Computed values

- one-layer MoS2 with 2.9 S atoms per nm² replaced by O, recoil ejection of Mo from the surface, θ = 0° kick along the outward normal to Mo, 19.8 eV, anchored by 4 Mo-S and 2 Mo-O bonds, 1.66 Å below the highest atom, 1.40 nm² cell, 0 K, single trajectory: r2SCAN molecular dynamics F_restoring on Mo at t = 81.66 fs 4.41 eV/Å, F_restoring on Mo at t = 105.66 fs 1.80 eV/Å, F_restoring on Mo at t = 133.37 fs 0.93 eV/Å, F_restoring on Mo at t = 165.19 fs 0.48 eV/Å, F_restoring on Mo at t = 204.19 fs 0.33 eV/Å